Computed values

Q: What does r2SCAN+D4 give for nitryl hexafluorobromate ((NO2)BrF6) (space group R-3)?
A: The formation enthalpy is -0.80 eV/atom.

Measurements on AlF3 (R-3c) find a formation enthalpy of -1504 kJ/mol (298 K).
Q: What does r2SCAN+rVV10 give for aluminum fluoride (AlF3) (space group I4132)?
A: The formation enthalpy is -3.75 eV/atom.

Task: estimate the r2SCAN+rVV10 result for KCoC4O4 (space group R3).
Answer: formation enthalpy -0.84 eV/atom

Task: estimate the r2SCAN+rVV10 result for Li3Hg4 (space group I-43d).
Answer: formation enthalpy -0.26 eV/atom

Task: estimate the r2SCAN+rVV10 result for TiO(C2O4) (space group Imm2).
Answer: formation enthalpy -1.86 eV/atom

Task: estimate the r2SCAN+rVV10 result for NbO2(CNO) (space group P1).
Answer: formation enthalpy -1.17 eV/atom

Q: What does PBE give for LiSnSb (space group F-43m)?
A: The formation enthalpy is -0.22 eV/atom.

Q: What does r2SCAN+D4 give for TaIBr2F6 (space group C2)?
A: The formation enthalpy is -2.29 eV/atom.

Task: estimate the r2SCAN result for BaBr2Cl4 (space group C2/m).
Answer: formation enthalpy -1.26 eV/atom

Q: What does r2SCAN give for IrBe2Al (space group F-43m)?
A: The formation enthalpy is -0.35 eV/atom.

Task: estimate the r2SCAN result for Ra3BaPt2 (space group P-4m2).
Answer: formation enthalpy -0.59 eV/atom

Task: estimate the PBEsol result for Li5NiCuSi2 (space group P3m1).
Answer: formation enthalpy -0.29 eV/atom

Task: estimate the r2SCAN result for NpB6 (space group Pm-3m).
Answer: formation enthalpy -0.47 eV/atom

When Se (amorphous) is measured, the formation enthalpy is 5 kJ/mol (relative to trigonal Se).
Task: estimate the r2SCAN+D4 result for selenium (Se) (space group P-3m1).
Answer: formation enthalpy 0.21 eV/atom

Experiment gives LaTe (Fm-3m) a formation enthalpy of -279.2 kJ/mol, or -1.447 eV/atom (298 K, Knudsen effusion mass spectrometry).
Q: What does r2SCAN+rVV10 give for rock-salt LaTe (space group Fm-3m)?
A: The formation enthalpy is -1.84 eV/atom.

Q: What does r2SCAN give for NdAlGe (space group I41md)?
A: The formation enthalpy is -0.78 eV/atom.